First-principles data

We ran r2SCAN+rVV10 on Ba3WN4 in Pbca and found that its E_form is -1.19 eV/atom.
When LuBi8In3Nb4O28 in P2/m is calculated with HSE06 hybrid DFT, the E_form is -1.86 eV/atom.
When Cd31FeO16Te16 in C2 is calculated with r2SCAN meta-GGA, the E_form is -0.78 eV/atom.
When RbTmW2O8 in C2/c is calculated with HSE06 hybrid DFT, the E_form is -2.57 eV/atom.
We ran r2SCAN+rVV10 on Ag2AlBSe4 in I-4 and found that its E_form is -0.41 eV/atom.
We ran r2SCAN meta-GGA on Cu2BeGeS4 in I-4 and found that its E_form is -0.62 eV/atom.
When ordered Ba0.5Sr0.5O in P4/mmm is calculated with r2SCAN meta-GGA, the E_form is -2.81 eV/atom.
We ran DFT (PBEsol) on ScCrC2 in Pnma and found that its E_form is -0.34 eV/atom.
When Tl2SnCl6 in Fm-3m is calculated with r2SCAN+rVV10, the E_form is -1.31 eV/atom.
We ran HSE06 hybrid DFT on AcAlO3 in Pm-3m and found that its E_form is -3.41 eV/atom.
When La7InAl7VO24 in P1 is calculated with r2SCANh, the E_form is -3.40 eV/atom.
When CaZnGa3 in I-4m2 is calculated with r2SCAN+rVV10, the E_form is -0.44 eV/atom.
We ran r2SCAN meta-GGA on Bi15Sc16RuS48 in R3 and found that its E_form is -1.24 eV/atom.
When ordered ZrGe0.5Si1.5 in C2221 is calculated with r2SCAN meta-GGA, the E_form is -0.52 eV/atom.
We ran r2SCAN meta-GGA on Fe2As in P4/nmm and found that its E_form is -0.03 eV/atom.
When Mg7Ga in P-6m2 is calculated with r2SCAN meta-GGA, the E_form is -0.03 eV/atom.